Relaxed structures from a DFT study of an ordered monolayer of the thiol C18H38S (R-SH → RS* + ½ H2, R = octadecyl) on bare Ti(0001)

They can include metastable forms, forms that only their symmetry keeps from distorting, and reference structures, such as a clean host or a free molecule. Many lattices were held, and may come from another functional. Learned potentials proposed many of the starting structures, and made any amorphous part.

A slab (36 C, 74 H, 2 S and 20 Ti atoms), relaxed in rev-vdW-DF2 with the first 10 atoms held:
132
Lattice="-7.319 2.5354 0 0 -5.0707 0 0 0 48" pbc="T T F"
Ti -2.928 -3.38 1
Ti 0 -3.381 1
Ti -4.391 -0.845 1
Ti -1.464 -0.845 1
Ti -5.855 1.69 1
Ti -1.464 -4.226 3.313
Ti -5.855 -1.69 3.313
Ti -2.928 -1.69 3.313
Ti 0 -1.69 3.313
Ti -4.391 0.845 3.313
Ti -4.267 -0.756 5.611
Ti -1.577 -0.725 5.603
Ti -5.82 1.55 5.559
Ti -0.089 -3.381 5.659
Ti -3.005 -3.183 5.899
Ti -5.744 -1.801 7.603
Ti -0.203 -1.411 7.688
Ti -4.661 0.814 8.028
Ti -1.358 -3.972 8.068
Ti -2.957 -1.473 8.136
S -6.678 -0.417 9.264
S -2.968 0.571 9.755
C -6.556 -0.511 11.098
H -5.62 -1.055 11.311
H -0.083 -3.677 11.42
H -0.19 -1.149 11.41
H -5.751 1.465 11.352
C -2.929 0.58 11.626
C -6.592 0.859 11.738
H -2.079 -2.514 11.836
H -3.843 -2.552 11.895
H -2.018 0.027 11.91
H -3.8 -0.006 11.959
C -2.937 -3.09 12.232
C -6.544 0.762 13.26
H -0.074 -2.385 13.619
H -5.717 -2.339 13.599
H -5.633 0.211 13.567
H -0.159 -4.936 13.651
C -2.887 -3.139 13.769
C -6.567 2.118 13.953
H -3.736 -3.743 14.139
H -1.977 -3.687 14.083
H -2.054 -1.164 14.107
H -3.817 -1.218 14.159
C -2.906 -1.772 14.462
C -6.522 1.999 15.471
H -0.055 -1.151 15.817
H -5.693 -1.109 15.836
H -5.613 1.44 15.769
H -0.135 -3.703 15.889
C -2.86 -1.872 15.991
C -6.543 -1.726 16.184
H -3.709 -2.486 16.344
H -1.949 -2.427 16.292
H -3.793 0.038 16.417
H -2.032 0.097 16.362
C -2.881 -0.52 16.71
C -6.495 -1.856 17.701
H -0.027 -5.008 18.047
H -5.585 -2.416 17.993
H -0.11 -2.491 18.132
H -5.668 0.108 18.069
C -2.831 -0.638 18.237
C -6.515 -0.512 18.42
H -1.92 -1.195 18.53
H -2.002 -3.743 18.616
H -3.68 -1.255 18.586
H -3.764 1.268 18.681
C -2.85 0.709 18.965
C -6.457 -0.644 19.938
H -5.544 -1.203 20.223
H -7.305 -1.263 20.287
H -5.629 1.319 20.309
H -0.07 -1.28 20.375
C -2.791 0.581 20.49
C -6.475 0.699 20.66
H -3.638 -0.038 20.841
H -1.879 0.021 20.775
H -3.72 -2.586 20.946
H -1.959 -2.527 20.875
C -2.806 -3.147 21.225
C -6.414 0.564 22.178
H -7.262 -0.055 22.528
H -5.501 0.003 22.46
H -5.585 -2.545 22.552
H -0.027 -0.074 22.63
C -2.742 -3.281 22.748
C -6.429 1.904 22.906
H -1.828 -3.841 23.028
H -1.914 -1.317 23.131
H -3.587 1.168 23.099
H -3.674 -1.382 23.212
C -2.757 -1.941 23.485
C -6.357 1.763 24.424
H -5.442 1.202 24.697
H -5.524 -1.348 24.804
H -7.202 1.142 24.777
H -7.285 -1.41 24.886
C -2.684 -2.079 25.006
C -6.368 -1.97 25.158
H -1.767 -2.636 25.28
H -3.525 -2.706 25.36
H -1.859 -0.115 25.398
H -3.62 -0.185 25.482
C -2.7 -0.743 25.749
C -6.294 -2.117 26.676
H -5.377 -2.677 26.944
H -7.137 2.328 27.025
H -5.472 -0.153 27.062
H -7.231 -0.229 27.154
C -2.623 -0.895 27.269
C -6.309 -0.784 27.418
H -1.703 -1.452 27.534
H -3.461 -1.527 27.617
H -1.803 -4.004 27.68
H -3.563 0.992 27.764
C -2.642 0.433 28.026
C -6.226 -0.932 28.936
H -5.304 -1.485 29.195
H -7.061 -1.563 29.289
H -5.409 1.048 29.341
C -2.563 0.27 29.545
H -7.175 0.96 29.451
C -6.245 0.409 29.665
H -1.64 -0.279 29.803
H -3.395 -0.37 29.888
H -1.756 -2.824 29.991
H -3.525 -2.92 30.094
C -2.592 -3.472 30.296
H -6.172 0.286 30.757
H -2.523 -3.62 31.385

A slab (36 C, 74 H, 2 S and 20 Ti atoms), relaxed in rev-vdW-DF2 with the first 10 atoms held:
132
Lattice="-7.319 2.5354 0 0 -5.0707 0 0 0 48" pbc="T T F"
Ti -2.928 -3.38 1
Ti 0 -3.381 1
Ti -4.391 -0.845 1
Ti -1.464 -0.845 1
Ti -5.855 1.69 1
Ti -1.464 -4.226 3.313
Ti -5.855 -1.69 3.313
Ti -2.928 -1.69 3.313
Ti 0 -1.69 3.313
Ti -4.391 0.845 3.313
Ti -4.386 -0.909 5.573
Ti -1.536 -0.698 5.568
Ti -5.732 1.694 5.575
Ti -7.194 -0.98 5.767
Ti -2.783 -3.315 5.856
Ti -0.063 -1.522 7.613
Ti -2.726 -1.481 7.871
Ti -4.48 0.493 7.913
Ti -5.536 -2.054 7.981
Ti -1.338 -4.05 8.174
S -6.616 -0.424 9.341
S -3.37 -3.173 9.499
H -0.501 -0.822 11.151
C -6.704 -0.135 11.166
H -6.075 1.935 11.259
C -3.289 -3.375 11.368
H -2.361 -3.946 11.544
H -0.218 -3.305 11.51
H -5.774 -0.552 11.585
H -4.136 1.044 11.637
C -6.905 1.3 11.618
H -4.191 -1.483 11.83
H -2.433 -1.46 11.868
C -3.311 -2.071 12.145
C -6.991 1.312 13.148
H -0.69 -4.404 13.455
H -6.246 -1.757 13.501
H -0.531 -1.845 13.466
H -6.097 0.8 13.556
C -3.356 -2.283 13.664
C -7.098 -2.39 13.809
H -4.223 -2.92 13.922
H -2.462 -2.853 13.987
H -4.339 -0.414 14.132
H -2.578 -0.328 14.176
C -3.436 -0.972 14.449
C -7.125 -2.497 15.331
H -0.662 -0.588 15.644
H -0.781 -3.141 15.723
H -6.338 -0.522 15.731
H -6.221 2.029 15.669
C -7.192 -1.152 16.046
C -3.469 -1.156 15.969
H -4.329 -1.794 16.247
H -2.569 -1.716 16.291
H -4.451 0.719 16.426
H -2.69 0.807 16.441
C -3.541 0.166 16.736
C -7.192 -1.29 17.565
H -0.726 -4.458 17.878
H -6.284 -1.84 17.881
H -0.847 -1.942 17.989
H -6.404 0.679 17.987
C -7.255 0.045 18.3
C -3.547 -0.001 18.258
H -4.4 -0.637 18.558
H -2.639 -0.555 18.568
H -4.519 -3.191 18.714
H -2.757 -3.107 18.708
C -3.608 -3.745 19.016
C -7.246 -0.109 19.818
H -0.78 -3.278 20.13
H -6.337 -0.664 20.124
H -0.895 -0.763 20.265
H -6.452 1.856 20.251
C -3.595 1.165 20.537
C -7.302 1.22 20.565
H -4.447 0.53 20.848
H -2.686 0.608 20.838
H -4.555 -2.021 20.999
H -2.793 -1.945 20.981
C -3.644 -2.579 21.295
C -7.282 1.056 22.083
H -0.816 -2.111 22.397
H -6.373 0.496 22.379
H -0.918 -4.666 22.544
H -6.475 -2.056 22.52
C -3.624 -2.743 22.815
C -0.007 -0.154 22.837
H -4.474 -3.376 23.131
H -2.714 -3.302 23.111
H -4.58 -0.858 23.287
H -2.817 -0.783 23.259
C -3.667 -1.417 23.576
C -7.3 2.212 24.354
H -6.389 1.652 24.644
H -0.832 -0.957 24.669
H -0.939 -3.515 24.828
H -6.496 -0.9 24.799
C -0.025 -4.072 25.115
C -3.638 -1.588 25.095
H -4.485 -2.228 25.41
H -2.725 -2.144 25.384
H -4.601 0.29 25.581
H -2.839 0.372 25.551
C -3.686 -0.268 25.864
C -7.313 -1.714 26.631
H -6.399 -2.272 26.915
H -0.842 0.182 26.944
H -0.96 -2.379 27.122
H -6.519 0.248 27.08
C -0.041 -2.931 27.4
C -3.653 -0.451 27.382
H -4.497 -1.096 27.691
H -2.738 -1.008 27.663
H -2.861 -3.563 27.853
H -4.622 1.417 27.89
C -3.704 0.861 28.164
C -7.315 -0.574 28.917
H -0.838 -3.75 29.235
H -6.398 -1.128 29.19
H -0.965 -1.229 29.439
H -6.515 1.399 29.387
C -0.041 -1.783 29.671
C -3.664 0.666 29.681
H -4.504 0.019 29.989
H -2.746 0.111 29.952
H -4.635 -2.532 30.239
H -2.862 -2.443 30.198
C -3.712 -3.093 30.46
H -0.002 -1.928 30.763
H -3.681 -3.265 31.547

A slab (36 C, 74 H, 2 S and 20 Ti atoms), relaxed in rev-vdW-DF2 with the first 10 atoms held:
132
Lattice="-7.319 2.5354 0 0 -5.0707 0 0 0 48" pbc="T T F"
Ti -2.928 -3.38 1
Ti 0 -3.381 1
Ti -4.391 -0.845 1
Ti -1.464 -0.845 1
Ti -5.855 1.69 1
Ti -1.464 -4.226 3.313
Ti -5.855 -1.69 3.313
Ti -2.928 -1.69 3.313
Ti 0 -1.69 3.313
Ti -4.391 0.845 3.313
Ti -0.054 -3.446 5.556
Ti -3.005 -3.252 5.735
Ti -1.543 -0.863 5.68
Ti -4.289 -0.733 5.658
Ti -5.875 1.628 5.702
Ti -5.775 -1.522 7.708
Ti -1.391 -4.258 7.848
Ti -0.1 -1.878 7.782
Ti -4.522 0.983 8.043
Ti -2.951 -1.715 8.051
S -6.432 2.042 9.43
S -2.932 0.182 9.604
C -6.571 2.26 11.281
H -3.264 -3.354 11.396
H -7.047 -1.823 11.406
C -2.889 0.679 11.381
H -1.011 -1.515 11.489
H -1.841 -4.385 11.714
H -5.535 -2.739 11.653
H -4.746 -0.337 11.709
H -6.821 0.204 11.893
C -0.038 -1.371 11.995
H -3.32 -1.272 12.168
C -3.757 -0.256 12.197
C -0.246 -1.039 13.482
H -0.763 -0.064 13.562
C -3.926 0.194 13.642
H -4.422 1.184 13.663
H -2.016 -2.262 13.771
H -5.712 -0.976 13.953
H -6.582 1.643 13.969
H -2.936 0.34 14.114
H -0.51 -3.053 14.247
C -1.044 -2.085 14.271
H -4.221 -1.785 14.443
C -4.739 -0.806 14.453
C -1.287 -1.677 15.731
H -1.825 -0.709 15.749
C -4.972 -0.374 15.894
H -5.509 0.594 15.904
H -3.043 -2.906 16.058
H -6.72 -1.609 16.195
H -0.315 -1.486 16.224
H -3.999 -0.184 16.385
H -1.53 -3.665 16.561
C -2.075 -2.701 16.554
H -5.205 -2.362 16.703
C -5.756 -1.402 16.7
C -2.331 -2.257 17.999
H -2.886 -1.298 17.992
C -6.016 -0.964 18.137
H -6.574 -0.008 18.132
H -4.071 -3.503 18.342
H -0.425 -4.761 18.446
H -1.365 -2.04 18.493
H -5.052 -0.747 18.635
C -3.107 -3.278 18.837
H -2.549 0.837 18.857
C -6.786 -1.997 18.952
H -6.219 2.123 18.967
C -3.371 -2.821 20.275
H -3.939 -1.871 20.258
H -0.309 -3.134 20.367
C -7.057 -1.547 20.384
H -5.093 0.983 20.623
H -1.452 -0.289 20.708
H -2.409 -2.586 20.769
H -6.097 -1.311 20.882
H -3.562 0.275 21.145
C -4.133 1.223 21.118
C -0.496 -0.045 21.211
H -7.238 1.546 21.236
H -4.985 -2.442 22.528
C -0.772 -4.653 22.639
H -1.352 -3.711 22.611
C -4.406 -3.385 22.552
H -6.116 0.404 22.904
H -3.448 -3.136 23.047
H -2.476 -0.869 22.982
H -7.134 -1.867 23.134
H -4.578 -0.288 23.426
C -5.157 0.655 23.398
H -0.936 -1.554 23.511
C -1.52 -0.614 23.479
C -5.432 1.122 24.828
H -6.012 2.064 24.799
C -1.796 -0.141 24.905
H -2.377 0.8 24.871
H -7.141 -0.157 25.191
H -3.502 -1.42 25.268
H -4.474 1.376 25.322
H -0.838 0.116 25.397
H -5.602 -0.848 25.713
C -6.18 0.095 25.68
H -1.961 -2.109 25.787
C -2.541 -1.167 25.756
H -3.377 0.261 27.147
C -6.448 0.575 27.107
H -7.02 1.522 27.071
C -2.805 -0.686 27.182
H -0.85 -3.218 27.482
H -4.523 -1.943 27.56
H -5.487 0.824 27.596
H -1.842 -0.435 27.666
C -3.557 -1.698 28.044
H -6.638 -1.385 28.009
C -7.205 -0.436 27.968
H -2.989 -2.647 28.078
H -0.704 -1.52 29.339
C -0.152 -2.476 29.391
H -4.366 -0.248 29.42
C -3.817 -1.206 29.469
H -1.894 -3.734 29.766
H -5.557 -2.466 29.837
H -6.51 0.292 29.884
H -2.853 -0.978 29.959
C -0.936 -3.473 30.243
C -4.601 -2.205 30.318
H -0.372 -4.409 30.384
H -4.035 -3.14 30.457
H -1.16 -3.066 31.242
H -4.827 -1.801 31.317

A slab (20 Ti atoms), relaxed in rev-vdW-DF2 with the first 10 atoms held:
20
Lattice="-7.319 2.5354 0 0 -5.0707 0 0 0 48" pbc="T T F"
Ti -2.928 -3.38 1
Ti 0 -3.381 1
Ti -4.391 -0.845 1
Ti -1.464 -0.845 1
Ti -5.855 1.69 1
Ti -1.464 -4.226 3.313
Ti -5.855 -1.69 3.313
Ti -2.928 -1.69 3.313
Ti 0 -1.69 3.313
Ti -4.391 0.845 3.313
Ti -2.889 -3.364 5.692
Ti -7.311 -0.857 5.693
Ti -4.401 -0.843 5.69
Ti -1.477 -0.805 5.687
Ti -5.836 1.716 5.687
Ti -2.92 -1.68 7.836
Ti -7.315 0.855 7.804
Ti -4.37 0.852 7.82
Ti -1.451 -4.215 7.866
Ti -5.848 -1.684 7.854

A slab (18 C, 37 H, 1 S and 12 Ti atoms), relaxed in rev-vdW-DF2 with the first 6 atoms held:
68
Lattice="4.3914 2.5354 0 -4.3914 2.5354 0 0 0 48" pbc="T T F"
Ti -2.928 1.69 1
Ti 0 1.69 1
Ti 2.928 1.69 1
Ti -1.464 0.845 3.313
Ti 1.464 0.845 3.313
Ti 0 3.381 3.313
Ti 0.022 1.53 5.671
Ti -2.775 1.735 5.67
Ti 2.817 1.758 5.659
Ti 0.018 3.371 7.665
Ti -1.331 0.827 7.989
Ti -2.838 3.286 7.956
S 1.351 2.574 9.516
H -0.22 4.51 11.066
H -0.144 1.976 11.264
C 0.759 2.608 11.275
H -3.015 2.069 11.832
C 0.448 4.002 11.791
H 1.538 2.107 11.875
H -1.178 0.804 13.06
H -1.149 3.339 13.085
C -0.218 3.935 13.169
C 3.837 2.763 13.771
H 0.376 0.816 13.901
H 0.43 3.377 13.871
H -2.226 2.065 15.029
H 2.177 2.071 14.971
C 3.109 2.654 15.111
C -1.623 1.467 15.74
H -0.667 4.599 15.818
H -0.692 2.045 15.901
H 1.081 3.3 16.898
H 1.075 0.755 16.991
C 2.013 3.876 17.063
C -2.722 2.684 17.703
H 2.613 3.274 17.773
H -1.79 3.257 17.878
H -0.029 4.513 18.842
H -0.031 1.966 18.951
C -3.488 2.55 19.018
C 0.558 1.355 19.663
H -2.896 1.941 19.729
H 1.491 1.926 19.844
H 3.248 3.18 20.795
H -1.156 3.166 20.912
C -0.213 1.218 20.975
C -0.562 2.557 21.622
H 0.379 0.61 21.687
H 0.369 3.131 21.801
H -2.259 1.839 22.757
H 2.11 1.823 22.89
C -1.328 2.414 22.936
H -0.733 1.804 23.642
C -1.677 3.749 23.591
H -0.747 4.326 23.763
H -3.361 3.022 24.74
H 1.004 3.002 24.904
C -2.428 3.595 24.913
C 1.625 2.388 25.587
H -1.824 2.977 25.605
H 2.556 2.966 25.744
H -0.031 1.65 26.763
C 0.901 2.224 26.924
H -0.055 4.186 26.949
H 1.522 1.607 27.599
C 0.576 3.556 27.598
H 1.496 4.124 27.814
H 0.041 3.411 28.549

A slab (18 C, 37 H, 1 S and 12 Ti atoms), relaxed in rev-vdW-DF2 with the first 6 atoms held:
68
Lattice="4.3914 2.5354 0 -4.3914 2.5354 0 0 0 48" pbc="T T F"
Ti -2.928 1.69 1
Ti 0 1.69 1
Ti 2.928 1.69 1
Ti -1.464 0.845 3.313
Ti 1.464 0.845 3.313
Ti 0 3.381 3.313
Ti -0.024 1.533 5.668
Ti 2.779 1.742 5.665
Ti -2.81 1.761 5.667
Ti -0.028 3.365 7.662
Ti 1.339 0.836 7.986
Ti 2.854 3.28 7.965
S -1.367 2.572 9.522
H 0.315 0.867 11.135
H 0.188 3.408 11.14
C -0.698 2.759 11.249
C -0.342 1.409 11.847
H -1.467 3.294 11.832
H -1.258 0.794 11.945
H -3.08 2.128 13.118
H 1.286 2.127 13.077
C 0.358 1.535 13.202
C -3.692 2.718 13.828
H -0.275 2.114 13.902
H -0.232 4.671 13.974
H -2.021 3.422 15.007
H 2.39 3.432 15.08
C -2.952 2.84 15.159
C 1.786 4.029 15.791
H 0.83 0.898 15.867
H 0.855 3.448 15.953
H -0.923 2.202 16.952
H 3.488 2.213 17.038
C -1.853 1.621 17.114
H -2.456 2.219 17.825
C 2.888 2.813 17.75
H 1.957 2.234 17.918
H 0.186 0.987 18.902
H 0.202 3.534 18.998
C 3.646 2.944 19.07
C -0.397 4.136 19.709
H -1.344 1.009 19.78
H -1.328 3.559 19.879
H -3.097 2.313 20.856
H 1.311 2.326 20.967
C 0.363 4.272 21.027
C 0.71 2.932 21.673
H -0.236 4.877 21.735
H -0.22 2.355 21.845
H 2.398 3.654 22.82
C 1.467 3.076 22.992
H -1.968 3.669 22.951
C 1.815 1.742 23.649
H 0.866 3.684 23.695
H 0.885 1.163 23.817
H 3.492 2.474 24.803
C 2.561 1.898 24.973
H -0.866 2.494 24.964
C -1.489 3.106 25.647
H 1.952 2.513 25.663
H -2.419 2.524 25.803
H 0.164 3.848 26.825
H 0.196 1.312 27.007
C -0.767 3.27 26.984
C -0.438 1.939 27.656
H -1.39 3.884 27.66
H -1.356 1.366 27.868
H 0.094 2.083 28.609

A slab (18 C, 37 H, 1 S and 12 Ti atoms), relaxed in rev-vdW-DF2 with the first 6 atoms held:
68
Lattice="4.3914 2.5354 0 -4.3914 2.5354 0 0 0 48" pbc="T T F"
Ti -2.928 1.69 1
Ti 0 1.69 1
Ti 2.928 1.69 1
Ti -1.464 0.845 3.313
Ti 1.464 0.845 3.313
Ti 0 3.381 3.313
Ti 0.043 1.586 5.62
Ti -2.938 1.785 5.619
Ti 2.803 1.657 5.768
Ti 0.062 3.238 7.723
Ti -1.574 1.007 7.791
Ti 1.451 0.858 8.139
S -0.967 4.498 9.442
H 0.577 2.717 11.094
H -3.952 2.733 11.219
C -0.442 4.602 11.224
H 3.138 2.57 11.776
C -0.097 3.24 11.802
H -1.012 2.619 11.87
H 1.536 1.419 13.097
H 1.501 3.957 13.067
C 0.574 3.358 13.173
C 0.919 2.009 13.803
H -0.074 3.931 13.864
H -0.01 1.423 13.952
H 2.59 2.721 14.977
C 1.659 2.139 15.134
H -1.788 2.728 15.063
H 1.05 2.737 15.839
C -2.385 3.332 15.775
H -3.315 2.756 15.948
H -0.688 4.044 16.914
H -0.68 1.519 17.022
C -1.619 3.468 17.09
C -1.27 2.128 17.735
H 2.178 1.539 17.801
H -2.201 1.555 17.917
H 0.434 2.84 18.863
H 0.443 0.318 18.981
C -0.497 2.267 19.046
C -0.148 0.927 19.692
H -1.087 2.876 19.758
H 3.312 2.889 19.873
H 1.552 1.641 20.826
H -2.826 1.655 20.947
C 0.621 1.067 21.005
H 0.028 1.677 21.715
C -3.424 2.264 21.654
H 0.036 4.225 21.828
H -1.733 2.981 22.8
H 2.675 2.996 22.928
C -2.665 2.407 22.973
C 2.071 3.605 23.628
H -3.264 3.017 23.676
H 1.138 3.031 23.797
H -0.639 1.794 24.782
H -0.619 4.347 24.932
C -1.573 1.221 24.952
H -2.178 1.836 25.645
C 3.156 2.424 25.619
H 2.223 1.848 25.777
H 0.428 0.616 26.792
C 3.885 2.58 26.954
H 0.44 3.149 26.965
H -1.122 0.661 27.635
C -0.185 3.779 27.62
H -1.106 3.214 27.838
H 0.356 3.916 28.569

A slab (12 Ti atoms), relaxed in rev-vdW-DF2 with the first 6 atoms held:
12
Lattice="4.3914 2.5354 0 -4.3914 2.5354 0 0 0 48" pbc="T T F"
Ti -2.928 1.69 1
Ti 0 1.69 1
Ti 2.928 1.69 1
Ti -1.464 0.845 3.313
Ti 1.464 0.845 3.313
Ti 0 3.381 3.313
Ti 0.002 1.64 5.688
Ti -2.886 1.718 5.682
Ti 2.883 1.713 5.687
Ti 0.001 3.381 7.769
Ti -2.929 3.378 7.867
Ti 2.923 3.382 7.862

A slab (36 C, 74 H, 2 S and 28 Ti atoms), relaxed in rev-vdW-DF2 with the first 14 atoms held:
140
Lattice="5.8552 5.0707 0 -7.319 2.5354 0 0 0 48" pbc="T T F"
Ti -2.928 1.69 1
Ti 0 1.69 1
Ti -4.391 4.226 1
Ti -1.464 4.226 1
Ti 1.464 4.226 1
Ti 4.391 4.226 1
Ti 0 6.761 1
Ti -1.464 0.845 3.313
Ti -5.855 3.381 3.313
Ti -2.928 3.381 3.313
Ti 0 3.381 3.313
Ti 2.928 3.381 3.313
Ti -1.464 5.916 3.313
Ti 1.464 5.916 3.313
Ti -2.937 1.554 5.631
Ti -1.265 4.324 5.633
Ti -0.095 6.801 5.599
Ti -0.207 1.795 5.691
Ti -4.362 4.113 5.694
Ti 4.415 4.136 5.692
Ti 1.549 4.047 5.822
Ti -2.591 3.265 7.689
Ti -6.116 3.478 7.758
Ti 1.304 6.195 7.844
Ti -1.67 0.685 7.931
Ti -1.433 5.911 7.879
Ti 3.084 3.006 7.996
Ti 0.159 3.427 8.095
S -4.322 3.365 9.319
S 2.114 4.615 9.447
H -2.117 1.392 10.94
H -2.854 5.204 10.928
H -2.037 3.668 11.133
C -4.183 3.536 11.181
H 4.494 4.891 11.168
C 2.342 4.86 11.286
H -5.086 4.091 11.487
C -2.891 4.263 11.514
C 3.678 5.536 11.547
H -4.228 2.522 11.609
H 1.483 5.462 11.626
H 2.276 3.862 11.751
H -0.459 2.324 12.546
H -1.218 6.115 12.552
H 0.232 0.742 12.908
H -0.524 4.536 12.92
C -1.927 0.807 13.016
C -2.683 4.586 12.995
C -0.556 1.453 13.224
C -1.319 5.243 13.228
H -2.72 1.487 13.383
H -3.489 5.256 13.352
H -2.76 3.665 13.604
H 3.852 4.963 13.635
H -5.372 2.04 14.173
H 1.254 3.319 14.172
H 1.856 1.717 14.61
H 1.087 5.51 14.613
C -0.299 1.894 14.664
C -1.069 5.685 14.669
C 1.097 2.478 14.876
C 0.328 6.271 14.88
H -1.061 2.639 14.963
H -1.832 6.43 14.966
H -0.44 1.032 15.344
H -1.21 4.824 15.351
H -3.664 3.046 15.811
H 2.957 4.318 15.818
H -3.124 1.431 16.276
C 1.344 2.961 16.305
H -3.827 5.238 16.286
C 0.581 6.758 16.307
C -3.858 2.221 16.525
C 2.758 3.494 16.531
H -6.009 2.473 16.565
H 0.607 3.746 16.561
H 1.151 2.129 17.011
H 0.392 5.928 17.017
H -1.963 4.038 17.456
H 4.644 5.31 17.471
H -1.46 2.414 17.933
C -3.605 2.716 17.949
C 3.002 3.987 17.957
H -2.174 6.223 17.952
C -2.179 3.221 18.174
H -4.324 3.521 18.193
C 4.425 4.494 18.189
H 2.279 4.791 18.197
H -3.82 1.899 18.665
H 2.784 3.168 18.671
H 0.459 1.242 19.125
H -0.282 5.04 19.107
H 0.22 3.416 19.583
C -1.926 3.719 19.596
C 4.671 4.992 19.612
H -0.504 7.225 19.602
C 0.241 0.425 19.841
H -1.903 0.729 19.849
C -0.5 4.223 19.823
H -2.643 4.527 19.836
H -2.144 2.905 20.315
H 4.45 4.178 20.33
H 2.122 2.253 20.785
H 1.388 6.046 20.767
H 1.895 4.427 21.248
C -0.252 4.718 21.248
C 0.486 0.921 21.266
H -4.685 3.168 21.263
H -0.238 1.721 21.506
C -5.412 3.969 21.5
C 1.17 5.229 21.483
H -0.976 5.519 21.489
H -7.047 2.637 21.979
H -0.467 3.898 21.961
H -2.843 2.025 22.435
H 3.752 3.297 22.451
C 2.143 1.931 22.926
H -3.023 4.222 22.922
H 3.557 5.485 22.906
C 1.404 5.729 22.908
C -3.041 1.198 23.146
H 0.666 6.518 23.144
H 1.406 2.721 23.163
C -3.765 5.006 23.162
H -5.379 3.645 23.641
H 1.201 4.908 23.623
H -1.245 3.132 24.092
H -1.967 6.938 24.098
H -0.636 1.552 24.624
C -2.816 1.698 24.574
H -1.358 5.361 24.639
C -3.538 5.507 24.59
C -1.427 2.299 24.791
H -3.591 2.448 24.816
H 3.007 3.722 24.832
C -2.149 6.109 24.802
H -3.695 4.674 25.299
H 2.88 5.935 25.282
H -1.308 2.69 25.814
H -2.03 6.507 25.823

A slab (36 C, 74 H, 2 S and 28 Ti atoms), relaxed in rev-vdW-DF2 with the first 14 atoms held:
140
Lattice="-10.2465 2.5354 0 0 -5.0707 0 0 0 48" pbc="T T F"
Ti -5.855 -3.381 1
Ti -2.928 -3.381 1
Ti 0 -3.381 1
Ti -7.319 -0.845 1
Ti -4.391 -0.845 1
Ti -1.464 -0.845 1
Ti -8.783 1.69 1
Ti -1.464 -4.226 3.313
Ti -8.783 -1.69 3.313
Ti -5.855 -1.69 3.313
Ti -2.928 -1.69 3.313
Ti 0 -1.69 3.313
Ti -7.319 0.845 3.313
Ti -4.391 0.845 3.313
Ti -1.615 -0.669 5.639
Ti -8.719 1.554 5.607
Ti -5.977 -3.387 5.704
Ti -2.773 -3.238 5.665
Ti -4.426 -0.978 5.69
Ti -10.214 -0.936 5.718
Ti -7.22 -0.836 5.694
Ti -0.195 -1.511 7.689
Ti -4.298 0.879 7.697
Ti -8.686 -1.937 7.759
Ti -2.936 -1.599 7.912
Ti -5.891 -1.891 7.961
Ti -7.484 0.658 8.017
Ti -1.405 -4.06 8.065
S -9.61 -0.436 9.346
S -5.561 -0.044 9.502
H -3.827 -3.341 10.878
H -8.272 1.445 10.972
H -4.133 -0.836 11.229
C -9.427 -0.361 11.193
C -4.928 -0.073 11.259
H -8.664 -1.123 11.413
H -0.147 -3.226 11.615
C -4.383 -3.802 11.72
C -9.001 1.012 11.689
H -9.868 1.699 11.689
H -5.753 -0.443 11.891
H -5.218 -3.117 11.962
H -2.37 -2.101 12.584
H -2.602 0.452 12.625
H -7.272 -2.293 12.758
C -3.439 -3.954 12.919
H -7.499 0.229 13.017
C -8.349 0.935 13.071
C -2.875 -2.624 13.421
C -7.834 -2.789 13.576
H -3.708 -1.965 13.735
H -8.686 -2.12 13.809
H -9.051 0.501 13.808
H -3.956 0.6 13.752
H -1.042 -3.42 14.257
H -0.854 -0.906 14.328
H -5.881 -1.046 14.46
H -6.066 1.5 14.532
C -1.893 -2.79 14.584
C -6.918 -2.914 14.793
C -1.364 -1.466 15.138
C -6.382 -1.575 15.296
H -2.386 -3.354 15.401
H -2.217 -0.832 15.449
H -7.228 -0.926 15.597
H -7.454 1.642 15.613
H -9.799 0.255 16.011
H -9.611 -2.296 16.074
H -4.55 -2.35 16.144
H -4.386 0.17 16.148
C -0.406 -1.643 16.318
C -5.402 -1.716 16.459
C -10.122 2.212 16.88
C -4.873 -0.38 16.978
H -0.919 -2.204 17.124
H -0.727 -4.76 17.194
H -5.892 -2.263 17.289
H -5.724 0.254 17.297
H -2.879 -3.705 17.848
H -8.112 -1.166 17.789
H -3.03 -1.153 17.81
H -8.316 1.386 17.75
C -3.886 -0.529 18.135
C -9.162 2.033 18.058
C -8.617 -1.718 18.605
C -3.366 0.804 18.67
H -9.462 -1.077 18.923
H -9.676 1.482 18.871
H -4.221 -3.641 18.993
H -4.369 -1.09 18.959
H -6.804 -2.543 19.456
H -6.594 -0.023 19.49
H -1.525 0.027 19.502
H -1.379 -2.525 19.564
C -2.383 -4.424 19.83
C -7.645 -1.895 19.772
C -7.092 -0.575 20.311
C -1.864 -3.097 20.38
H -8.15 -2.442 20.593
H -7.933 0.068 20.637
H -2.868 0.077 20.646
H -2.72 -2.476 20.712
H -5.269 -1.397 21.142
H -0.023 -3.884 21.199
H -5.065 1.122 21.201
H -10.125 1.17 21.292
C -0.879 -3.268 21.536
C -6.111 -0.755 21.469
C -5.562 0.562 22.018
C -0.36 -1.948 22.102
H -1.364 -3.848 22.345
H -6.609 -1.312 22.287
H -6.404 1.2 22.349
H -1.216 -1.333 22.444
H -3.733 -0.257 22.84
H -3.553 -2.806 22.939
H -8.764 -0.211 22.907
H -8.615 -2.764 23.021
C -4.581 0.373 23.176
C -9.618 0.403 23.253
C -4.045 -3.385 23.745
C -9.095 1.718 23.828
H -5.075 -0.199 23.985
H -4.893 -2.762 24.089
H -10.1 -0.182 24.06
H -9.947 2.331 24.179
H -2.209 -4.194 24.556
H -7.256 0.908 24.623
H -2.04 -1.661 24.703
H -7.079 -1.63 24.746
C -3.062 -3.579 24.901
C -8.101 1.528 24.974
C -2.547 -2.261 25.476
C -7.575 -2.223 25.533
H -3.552 -4.166 25.699
H -8.586 0.949 25.781
H -3.376 -1.652 25.872
H -8.395 -1.608 25.937
H -6.844 -2.384 26.342
H -1.832 -2.427 26.297
